DFT results

Compound, Functional, Remark, Adatom–Te bond length (shortest) at the most stable site [Å], Height above the topmost atom of the clean surface at the most stable adsorption site [Å], net Bader charge at the lowest-energy adsorption site [e], Magnitude of the adatom's Hirshfeld magnetic moment (spin only) at the lowest-energy site [μB]
single Re adatom supported on a MoTe2 monolayer sheet, r²SCAN+rVV10, "the adatom is metastable, as it's lower once it enters or rearranges the surface", 2.51, 1.09, 0.02, 2.03